Simulation summary

Compound  Case  Method  Remark  Result
gas-phase dissociative ionization e⁻ + GeMe2(iPr) → GeMe(iPr)⁺ + CH3 + 2 e⁻  -  CCSD(T)//ωB97X-D3(BJ)  not checked against measurements  thermodynamic threshold energy at 0 K 9.76 eV
anatase (TiO2)  Fe on the Ti site, μ_tot(q = +2) = 4 μB, μ_tot(q = +1) = 3 μB  DFT-r2SCAN  the same atoms are lower as another defect; the spin is unsure; from an extrapolated curve; such values missed their lab check  energy released on relaxing charge state +2 from the equilibrium geometry of charge state +1 to its own 0.63 eV; SHR in charge state +2, from the geometry of charge state +1 14